DFT results

interstitial F at the coincidence interface of Pnma NiSi(010) with Ta-terminated WC-type TaN(0001), most stable interstitial site that displaces no host atom, one solute atom per 1.42 nm², matched at 5:19 surface cells, rotated by 7.4°, TaN strained by 3.5% and -3% by r2SCAN (remark: not checked against measurements; an idealized interface, with no sites tried inside the TaN) -> segregation energy relative to an interstitial site in bulk NiSi (negative = favourable) -2.35 eV